DFT results

With transition-state theory on rev-vdW-DF2//r2SCAN+rVV10, we obtain for the reaction SiH2Cl2(g) → SiHCl2* + H* (dissociative adsorption) at the two atoms of one dimer (bare Si and bare Si) on otherwise Cl-covered Si(001)-2×1 (2.36 nm² cell) (remark: r2SCAN+rVV10 missed its lab check on barriers) a log10 of the rate constant of crossing the barrier in s⁻¹ (from the adsorbed state, 800 °C) of 10.3 and a log10 of the rate constant of crossing the barrier in s⁻¹ (from the adsorbed state, 1000 °C) of 10.6.